{"formula": "Mg2CdZn5O8", "sg": "P3m1", "case": "neutral Cd antisite on the Zn site (Cd_Zn) (site 3 of 5), vs. pure elements, 64 atoms/cell", "xc": "DFT (PBEsol)", "formation energy [eV]": 1.1}
{"formula": "InGa5P4As2", "sg": "C222", "case": "Zn substituting for Ga (site 1 of 3), 1 in 10", "xc": "TM", "remark": "doubtful: it includes the strain energy of another functional's geometry", "substitution energy E_sub [eV]": 0.9}
{"formula": "Ir3Si", "sg": "I4/mcm", "case": "Cd substituting for Ir (12-fold site), 16.7% Cd", "xc": "HSE12s", "electronic density of states near the Fermi level (within about 0.4 eV) [states/eV per atom]": 0.386}
{"formula": "Hf4FePt", "sg": "P4/mcc", "xc": "DFT (r2SCAN)", "electronic density of states near the Fermi level (within about 0.4 eV) [states/eV per atom]": 0.935}
{"formula": "alpha-Ga2O3", "xc": "r2SCAN+D3(BJ)", "calculated electronic band gap [eV]": 3.4, "observed": "band gap = 5.1 eV (α, corundum)"}
{"formula": "ScRu3Sn2", "sg": "P-3m1", "xc": "hybrid DFT (HSE06)", "remark": "doubtful: it includes the strain energy of another functional's geometry", "E_f [eV/atom]": -0.6}
{"formula": "(110)-oriented In3Se2S2 surface", "sg": "C2/m", "case": "3.7 Å thick film", "xc": "PBEsol+D3(BJ)", "remark": "doubtful: it includes the strain energy of another functional's geometry", "surface energy [J/m2]": 0.6}
{"formula": "(110)-oriented full-Heusler Ba2AuSb surface", "case": "11.5 Å thick film", "xc": "PBEsol+D3", "calculated minimum vertical band gap [eV]": 0.542}
{"formula": "Ti3Ru2Cu", "sg": "P4/mmm", "xc": "r2SCAN+SOC", "electronic density of states near the Fermi level (within about 0.4 eV) [states/eV per atom]": 0.636}
{"formula": "(100)-oriented AuPb3 surface", "sg": "I-42m", "case": "9.0 Å thick film", "xc": "hybrid DFT (HSE06)", "electronic density of states near the Fermi level (within about 0.2 eV) [states/eV per atom]": 0.422}
{"formula": "(010)-oriented HfZr2TiN2 surface", "sg": "Amm2", "case": "3.8 Å thick film", "xc": "DFT (PBEsol)", "mean nearest-neighbor separation [Å]": 2.129, "height difference between the highest and lowest nuclei in the film [Å]": 2.856, "shortest interatomic distance [Å]": 2.092}
{"formula": "Rb2CuAuCl6", "sg": "I4/mmm", "xc": "hybrid DFT (HSE06)", "remark": "doubtful", "calculated E_LUMO − E_HOMO [eV]": 0.798}
{"formula": "(11-20)-oriented BaYPd2Ga2 surface", "sg": "P-3m1", "case": "6.8 Å thick film", "xc": "HISS", "electronic density of states near the Fermi level (within about 0.2 eV) [states/eV per atom]": 0.691}
{"formula": "(100)-oriented CaPdCuGa2 surface", "sg": "I-4m2", "case": "8.5 Å thick film", "xc": "DFT (r2SCAN)", "surface energy [J/m2]": 1.1}
{"formula": "PtAu", "sg": "R-3m", "case": "Ni substituting for Pt (Ni_Pt), site fraction 1/16", "xc": "DFT (PBEsol)", "electronic density of states near the Fermi level (within about 0.4 eV) [states/eV per atom]": 0.726}
{"formula": "Cu2Al", "sg": "I41/amd", "case": "(001) surface, 22.2 Å film", "xc": "hybrid DFT (HSE06)", "calculated electronic band gap [eV]": 0.0}
{"formula": "Bi4Sb2SeTe8", "case": "sheet", "xc": "DFT (LDA)", "electron affinity [eV]": 4.8}
{"formula": "Cu2In2S3Te", "sg": "C2", "case": "Pb substituting for Cu (Pb_Cu), site fraction 1/8", "xc": "DFT (r2SCAN)", "lattice constant a [Å]": 13.02, "lattice parameter b [Å]": 5.778, "lattice parameter c [Å]": 5.770, "avg. dopant–NN distance (4 neighbors) [Å]": 2.896, "relative change in mean atomic volume [%]": 4.311}
{"formula": "Y2ScHf3Ir6", "sg": "Immm", "xc": "DFT (PBEsol)", "calculated electronic band gap [eV]": 0.0}
{"formula": "zircon-type ScVO4", "sg": "I41/amd", "case": "Se substituting for vanadium (Se_V), site fraction 1/6", "xc": "AM05", "remark": "doubtful: the k-mesh, or the interpolation on it, may be too coarse", "total magnetic moment per cell [μ_B]": 0.111, "largest on-site spin moment [μ_B]": 0.018}
{"formula": "Ba4GeBr4", "sg": "C2/m", "case": "neutral Ge antisite on the Br site (Ge_Br) (5-fold site), 27 atoms per supercell", "xc": "DFT (PBEsol)", "remark": "doubtful: the moment doesn't fit the electron count, so bands are partly filled on this k-mesh", "total magnetic moment per cell [μ_B]": 1.998, "largest on-site spin moment [μ_B]": 0.733}
{"formula": "Sc6Te3S2", "sg": "C2", "xc": "hybrid DFT (HSE06)", "electronic density of states near the Fermi level (within about 0.4 eV) [states/eV per atom]": 0.443}
{"formula": "AgAu2InSb2", "sg": "P-4m2", "case": "Li substituting for Ag (Li_Ag), site fraction 1/4", "xc": "GAM", "remark": "doubtful: it includes the strain energy of another functional's geometry", "substitution energy E_sub [eV]": -1.0}
{"formula": "TaW3Se8", "sg": "Pmm2", "case": "neutral Se vacancy (site 3 of 4), 24-atom cell, from the pure elements", "xc": "DFT (LDA)", "remark": "doubtful: it includes the strain energy of another functional's geometry", "formation energy [eV]": 3.1}